Simulation summary

Q: What does r2SCAN meta-GGA give for orthorhombic LiY2Ti2O5S2 (Immm)?
A: The pressure coefficient of the highest zone-center phonon frequency is 7.22 cm⁻¹ per GPa, the mode Grüneisen parameter of the highest-frequency zone-center phonon is 1.69, the pressure derivative of the highest Raman-active phonon frequency is 7.46 cm⁻¹ per GPa, the minimum Grüneisen parameter of zone-center modes above 50 cm⁻¹ is -4.79, the hydrostatic bulk modulus is 136 GPa and the frequency of the highest optical mode at q = 0 neglecting LO–TO splitting is 579 cm⁻¹.

Task: estimate the r2SCAN meta-GGA result for AuSi (Cmcm).
Answer: pressure coefficient of the highest zone-center phonon frequency 5.48 cm⁻¹ per GPa, mode Grüneisen parameter of the highest-frequency zone-center phonon 1.08, pressure derivative of the highest Raman-active phonon frequency 5.48 cm⁻¹ per GPa, minimum Grüneisen parameter of zone-center modes above 50 cm⁻¹ 0.55, hydrostatic bulk modulus 92 GPa and frequency of the highest optical mode at q = 0 neglecting LO–TO splitting 470 cm⁻¹

Q: What does r2SCAN meta-GGA give for trigonal BiGaTeO6 (P312)?
A: The pressure coefficient of the highest zone-center phonon frequency is 4.57 cm⁻¹ per GPa, the mode Grüneisen parameter of the highest-frequency zone-center phonon is 0.95, the pressure derivative of the highest Raman-active phonon frequency is 4.57 cm⁻¹ per GPa, the minimum Grüneisen parameter of zone-center modes above 50 cm⁻¹ is 0.20, the hydrostatic bulk modulus is 147 GPa and the frequency of the highest optical mode at q = 0 neglecting LO–TO splitting is 705 cm⁻¹.